When a Cl atom (bonded to 3 W of the surface) of reacted SiMe3Cl (split into C3H9Si (on W) and Cl (on W)) on clean W(110) (surface coverage 0.88 nm⁻²) is calculated with PBEsol ΔSCF on r²SCAN+rVV10 geometries (remark: not checked against measurements; other products may be lower), the core-level Cl 2p3/2 binding-energy shift (relative to Cl bonded to Si in gaseous SiMe3Cl, after adding the adsorbate-free surface's work function) is -0.70 eV. We ran r²SCAN+rVV10 on Pca2₁ ZrO$_2$ with Al on 6.25% and Ta on 6.25% of the cation sites ((001)-oriented film at -2% biaxial strain, single Zr$_{28}$Al$_2$Ta$_2$O$_{64}$ special quasirandom structure) and found that its mean BEC of Al is 3.45 e, its mean BEC of Zr is 5.36 e, its mean BEC of Ta is 6.20 e and its mean BEC of O is -2.65 e.